DFT results

HSE06-D3(BJ)//r2SCAN+rVV10 with a ωB97M-V cluster correction gives the reaction N-H* + SiH3(NEt2) → N-SiH3* + HNEt2 (first ligand exchange) on (0001)-oriented beta-Si3N4 with surface concentrations of 6.0 NH2/nm2 and 6.0 NH/nm2 (lateral cell size 1.50 nm²) (remark: not checked against measurements) a pre-reaction adsorption energy (negative = energetically favorable) of -0.56 eV, an E_rxn (non-interacting reactants to non-interacting products) of -0.47 eV, a reaction energy from isolated reactants to adsorbed products (before desorption) of -0.77 eV and an energy change on desorption of the product molecule (adsorbed → gas) of 0.30 eV.
HSE06-D3(BJ)//r2SCAN+rVV10 predicts that the reaction O-H* + ZrBr4 → O-ZrBr3* + HBr (first ligand exchange) on (101) face of α-cristobalite (SiO2) bearing 4.9 single silanols (≡Si–OH) per square nanometre (lateral cell size 1.63 nm²) (remark: not checked against measurements) has a pre-reaction adsorption energy (negative = energetically favorable) of -1.23 eV, an E_rxn (non-interacting reactants to non-interacting products) of -0.60 eV, an energy of the separated products relative to the separated reactants for the best site identified of -0.72 eV, a reaction energy from isolated reactants to adsorbed products (before desorption) of -0.93 eV and an energy change on desorption of the product molecule (adsorbed → gas) of 0.33 eV.
HSE06-D3(BJ)//r2SCAN+rVV10 with a ωB97M-V cluster correction gives the etch step (*Si)2(*SiF)SiF + HF(g) → (*Si)2SiF2 + *SiHF (HF breaking the Si-Si dimer bond; biaxially strained by +2%) on Si(100)-(2×1), with one F on each dimer atom (1.23 nm² cell) (remark: not checked against measurements) an energy of adsorption before reaction (negative = favourable) of -0.35 eV.
r2SCAN+rVV10 gives the reaction SbCl3(g) → SbCl2* + Cl* (dissociative adsorption; SbCl2 goes to the Ge rest atom and Cl to the Ge adatom) at an adatom and the nearest rest atom (bare Ge and bare Ge) on bare Ge(111)-(2×2) surface with adatoms (lateral cell area of 1.66 nm²) (remark: not checked against measurements) a ΔE_ads before reaction (negative if bound) of -0.74 eV and a reaction energy ΔE, separated reactants → product of -1.68 eV.
HSE06-D3(BJ)//r2SCAN+rVV10 predicts that the reaction O-H* + SnBr4 → O-SnBr3* + HBr (first ligand exchange) on a-InGaZnO4 slab with a surface OH concentration of 6.9 per nm² (lateral cell size 1.16 nm²) (remark: not checked against measurements; one patch of a glass that a learned potential made) has a pre-reaction adsorption energy (negative = energetically favorable) of -1.89 eV and an energy of the separated products relative to the separated reactants for the best site identified of -0.59 eV.
r2SCAN+rVV10 gives the ligand transfer F* + SiFCl3 → Cl* + SiF2Cl2, which hands Cl to a top Hf atom (originally bonded to 5 F and 3 O) on fluorine-terminated m-HfO2(-111) with a F surface density of 18.3 nm⁻² (A = 1.31 nm² per surface cell) (remark: not checked against measurements; the starting site has a lower form; the surface is metastable, as it has a lower form) an adsorption energy of the reactant in the initial state, negative when bound of -0.59 eV, a reaction energy from the separated reactants to the adsorbed products, before desorption of -0.15 eV and a reaction energy from the separated reactants to the separated products, in the surface's lowest form found of -0.13 eV.
rev-vdW-DF2//r2SCAN+rVV10 gives the reaction O-H* + Ga(NMe2)3 → O-Ga(NMe2)2* + HNMe2 (first ligand exchange) on hydroxylated α-phase Al2O3(0001) at 15.3 bridging OH per nm² (lateral cell size 1.37 nm²) (remark: not checked against measurements) a pre-reaction adsorption energy (negative = energetically favorable) of -1.55 eV and an energy of the separated products relative to the separated reactants for the best site identified of -1.29 eV.
HSE06-D3(BJ)//r2SCAN+rVV10 predicts that the reaction Ga(C2H5)3(g) + H* → Ga(C2H5)2* + C2H6(g) (exchange with a surface group; the molecule's C atom bonds to the surface group's H atom, and the rest of the molecule stays on the surface) at a surface N adatom on H-covered 2×2 AlN(0001) with adsorbed N adatoms (lateral cell area of 1.00 nm²) (remark: not checked against measurements) has a ΔE_ads before reaction (negative if bound) of -1.40 eV, a reaction energy with both reactants and products at infinite separation of -1.39 eV, a reaction energy from separated reactants to adsorbed products, before desorption of -1.82 eV and an energy needed to release the adsorbed product into the gas phase of 0.43 eV.
HSE06-D3(BJ)//r2SCAN+rVV10 gives the etch step (*NH)(*O)Si(OH)2 + H2O(g) → (*O)Si(OH)3 + *NH2 (H2O breaking the Si-N back bond; once the site has reacted with 1 H2O) on a-Si2N2O (1.7 NH2 nm⁻², 3.4 OH nm⁻², 3.4 NH nm⁻²) (initial d(Si-O) = 1.62, 1.63, 1.66 Å and d(Si-N) = 1.71 Å at the reacting Si, 1.71 Å bond broken, cell area 1.18 nm²) (remark: not checked against measurements; one patch of a glass that a learned potential made; one site of one small amorphous model; the surface is metastable, as it has a lower form) an energy of adsorption before reaction (negative = favourable) of -0.73 eV and a reaction energy from separated reactants to product at the most favorable site found of 0.82 eV.